compound	symmetry	theory	result
monoclinic Al$_{5}$NbC$_{6}$	C2/m, No. 12	PBE	average distance d$_{avg}$ from Al to the 6 nearest atoms 2.152 angstrom
AlInN2	P2/m	r2SCAN	average distance d$_{avg}$ from Al to the 6 nearest atoms 2.123 angstrom
monoclinic La$_{2}$LuAlO$_{6}$	C2/m, No. 12	PBEsol	average distance d$_{avg}$ from Al to the 6 nearest atoms 1.925 angstrom; average distance d$_{avg}$ from Lu to the 6 nearest atoms 2.168 angstrom